DFT results

We ran r2SCAN meta-GGA on BaSr5Au6 in Cmmm and found that its unscreened plasma energy of the conduction electrons is 4.96 eV, its minimum principal-axis bare plasma energy ħω_p,min is 4.88 eV, its energy of the lowest-lying plasmon is 2.53 eV, its spectral width of the transmission window above the plasmon is 0.00 eV, its Q_LSP (−ε′/ε″) at 633 nm is 0.72 and its solar absorptance αs (opaque) is 39 %. We ran r2SCAN meta-GGA on Dy3(SeO3)4F in P63mc and found that its me* is 10.00 m₀. When Fe2CrGa in F-43m is calculated with r2SCAN meta-GGA, the Fe 3d orbital occupancy per atom is 6.7, the occupied Fe 3d band centre relative to EF is -2.56 eV, the Cr 3d orbital occupancy per atom is 5.1, the occupied Cr 3d band centre relative to EF is -2.41 eV, the Ga 4s orbital occupancy per atom is 1.2 and the occupied Ga 4s band centre relative to EF is -7.37 eV. When BaVS3 in Pnma is calculated with r2SCAN shifted to the HSE06 gap, the refractive index n (λ → ∞) is 2.63, the ε∞ is 6.91, the n at 589 nm is 3.37, the Δn(λ → ∞) is 0.266, the Δn at 589 nm is 0.794 and the lowest photon energy with direct absorption coefficient α_dir ≥ 1 μm⁻¹ is 2.04 eV. When K2NaPaBr8 in P2/m is calculated with r2SCAN+rVV10, the calculated Eg^dir (with SOC) is 0.89 eV. When Sr2CaCl6 in P42/mnm is calculated with r2SCAN+rVV10, the avg. Bader vol. (Sr) is 19.0 Å³, the avg. Bader vol. (Ca) is 13.3 Å³ and the avg. Bader vol. (Cl) is 37.7 Å³. When YIrGe2 in Immm is calculated with r2SCAN meta-GGA, the D(EF) is 0.29 per eV per atom. We ran r2SCAN meta-GGA on BaAu6Si in R-3m and found that its ε′(633 nm) is 2.4 and its ε2 at 633 nm is 24.